Task: estimate the hybrid DFT (HSE06) result for MoPd3 [I4/mmm].
Answer: frequency of the lowest Γ-point optical mode (negative values denote imaginary frequencies) 137.0 cm⁻¹

Q: What does DFT (r2SCAN) give for ordered In0.5Ga0.25Al0.25P [P3m1] (at 2 GPa)?
A: The frequency of the lowest Γ-point optical mode (negative values denote imaginary frequencies) is 47.18 cm⁻¹.

Q: What does PET-OMAD-S (machine-learned potential) give for ordered Ga0.8In0.2As [I-4m2]?
A: The frequency of the lowest Γ-point optical mode (negative values denote imaginary frequencies) is 45.97 cm⁻¹.

Task: estimate the MACE-MPA-0 (machine-learned potential) result for TiVC2 [P6_3/mmc].
Answer: frequency of the lowest Γ-point optical mode (negative values denote imaginary frequencies) 178.0 cm⁻¹

Task: estimate the SevenNet-l3i5 (machine-learned potential) result for HfSiO4 [I41/amd] (+0.5% uniaxial strain along [001]).
Answer: frequency of the lowest Γ-point optical mode (negative values denote imaginary frequencies) 135.9 cm⁻¹

Task: estimate the hybrid DFT (HSE06) result for HfCoNiSi3 [R3m].
Answer: frequency of the lowest Γ-point optical mode (negative values denote imaginary frequencies) 117.2 cm⁻¹

Task: estimate the DFT (LDA) result for Sc2S3 [Immm] (on the lattice of Sc2Se3).
Answer: frequency of the lowest Γ-point optical mode (negative values denote imaginary frequencies) 103.2 cm⁻¹

Task: estimate the PET-OMAD-S+D3(BJ) (machine-learned potential) result for ZnSiN2 (zinc silicon nitride) [R3m].
Answer: frequency of the lowest Γ-point optical mode (negative values denote imaginary frequencies) 174.0 cm⁻¹

Q: What does r²SCAN+D3(BJ) give for NiO2 (nickel(IV) oxide) [P6_3mc] (+0.75% (0001) biaxial strain)?
A: The frequency of the lowest Γ-point optical mode (negative values denote imaginary frequencies) is 36.49 cm⁻¹.

Task: estimate the hybrid DFT (HSE06) result for LiCu2SbS4 [I-42m] (at the lattice parameters of LiCu2BiS4).
Answer: frequency of the lowest Γ-point optical mode (negative values denote imaginary frequencies) 73.92 cm⁻¹

Q: What does PET-OMat-S (machine-learned potential) give for YCo3B2 [P6/mmm] (at 15 GPa)?
A: The frequency of the lowest Γ-point optical mode (negative values denote imaginary frequencies) is 171.5 cm⁻¹.

Q: What does DFT-PBEsol give for TaNb2Ti2N5 [P3m1]?
A: The frequency of the lowest Γ-point optical mode (negative values denote imaginary frequencies) is 88.36 cm⁻¹, the basal-plane ρe-ph at 300 K is 24.97 μΩ-cm, the phonon-limited electrical resistivity ρc at 300 K is 170.2 μΩ-cm, the total EPC strength λ is 0.331 and the electron mean free path (EMFP) at 300 K is 5.583 nm.

Q: What does DFT-PBEsol give for Na2TaBiO6 [R3] (at 8 GPa) (remark: doubtful: the cell may not be fully relaxed)?
A: The frequency of the lowest Γ-point optical mode (negative values denote imaginary frequencies) is 47.69 cm⁻¹.

Q: What does DFT-PBEsol give for ordered Sc0.25Ga0.25Al0.5N [Pmm2]?
A: The frequency of the lowest Γ-point optical mode (negative values denote imaginary frequencies) is 149.2 cm⁻¹, the direction-averaged optical dielectric constant is 5.652 and the direction-averaged n(0) is 2.377.

Q: What does DFT (r2SCAN) give for Be4CdTe5 [I-4m2] (+1.6% uniaxial strain along [001])?
A: The frequency of the lowest Γ-point optical mode (negative values denote imaginary frequencies) is 40.99 cm⁻¹.

Q: What does DFT (r2SCAN) give for ordered In0.5Al0.5N [Pmn2_1]?
A: The frequency of the lowest Γ-point optical mode (negative values denote imaginary frequencies) is 106.2 cm⁻¹, the average κL at 300 K is 65.94 W/m-K and the mean κ_lat of the monoisotopic crystal at T = 300 K is 66.34 W/m-K.